Calculated properties

PaPt$_{4}$Th$_{2}$ (I-42d, No. 122) by DFT (PBE) -> average volume per atom 23.3 Å³ per atom